DFT results

## CsKBrI (R3m, No. 160)
PBEsol+D3 results
energy of formation: -2.16 eV/atom

## CdAs2 (I4122), +0.8% uniaxial strain along [001]
PBEsol results
lowest optical phonon at the zone centre (negative if imaginary): 47.80 cm⁻¹

## SnSiGe2 (P-4m2, No. 115), (001) plane strained biaxially by -0.75%
PBEsol on HSE06 bands with spin–orbit coupling results
electron mobility at 300 K (mean over directions): 2952 cm²/(V s)
electron mobility at 300 K (in the strained plane, on average): 2696 cm²/(V s)
electron mobility at 300 K (normal to the strained plane): 3466 cm²/(V s)
hole mobility at 300 K (in the strained plane, on average): 3855 cm²/(V s)

## ZrNbSn2Sb2 (P4mm, No. 99)
PBEsol results
bulk modulus: 107 GPa

## PtSi (Pm-3m), on the lattice of RuSi
r²SCAN results
density of states within about 0.2 eV of the Fermi level: 0.237 states/eV per atom
mean Fermi velocity: 11.85 10⁵ m/s

## Fe3PbSb2 (P-6m2)
HSE06 results
density of states within about 0.2 eV of the Fermi level: 0.389 states/eV per atom
spin polarisation near the Fermi level: -15.54 %
largest spin moment on one atom: 3.223 μB

## MgGeSe2 (P-3m1, No. 164)
N12-SX results
computed smallest direct gap: 1.359 eV

## InAl2GaP2Sb2 (Pm, No. 6)
LDA results
remark: without LO-TO splitting
top optical phonon: 438 cm-1

## CrFe4Pt (F-43m, No. 216)
r²SCAN+rVV10 results
net moment: 2.54 μB/atom

## YOBr (R-3m, No. 166)
PBEsol+D3(BJ) results
volume: 19.7 Å³/atom

## FrKAg2Te2 (P-3m1, No. 164)
r²SCAN results
energy of formation: -0.76 eV/atom

## Y2S2Se (Immm, No. 71)
PBEsol results
energy of formation: -2.06 eV/atom

## YScF6 (Fm-3m)
mBEEF results
computed band gap: 7.50 eV

## LaSb2O4I (P4/mmm)
MACE-MPA-0 (machine-learned potential) results
shear modulus (Hill average): 26.03 GPa
Young's modulus (Hill average): 70.10 GPa
elastic constant C11: 136.4 GPa
elastic constant C12: 82.94 GPa
elastic constant C13: 46.99 GPa
elastic constant C33: 89.91 GPa

## BaPdAgGa (R3m, No. 160)
PET-OMat-S (machine-learned potential) results
shear modulus (Hill average): 15.98 GPa
Young's modulus (Hill average): 43.10 GPa
elastic constant C11: 82.67 GPa
elastic constant C12: 50.80 GPa
elastic constant C13: 27.44 GPa
elastic constant C33: 62.94 GPa

## WCo3Al2 (P4/mmm, No. 123), (001) plane strained biaxially by +0.75%
AM05 results
computed band gap: 0.00 eV

## Pt8B3C (P4/mmm, No. 123)
PBEsol results
volume: 12.7 Å³/atom

## MgZn5Se4Te2 (P31m, No. 157)
r²SCAN results
mean electron mass: 0.15 m_e

## TaPt (R-3m)
EAM (force field) results
remark: without LO-TO splitting
top optical phonon: 144 cm-1

## CsLiZnTe2 (I-4m2)
HSE06 results
computed smallest direct gap: 2.404 eV

## GeC (P4_2/mnm, No. 136)
SOGGA11 results
volume: 12.4 Å³/atom

## Si2CGe (P-4m2, No. 115), -0.5% strain applied along the [100] axis
PBEsol results
remark: without LO-TO splitting
top optical phonon: 633 cm-1

## GeTe2 (I4/mcm, No. 140)
r²SCAN+SOC results
remark: doubtful
density of states within about 0.4 eV of the Fermi level: 0.247 states/eV per atom

## Mg3Zn2S3Se2 (R3m, No. 160), -1.5% strain applied along the [1-100] axis
PBEsol results
remark: without LO-TO splitting
top optical phonon: 384 cm-1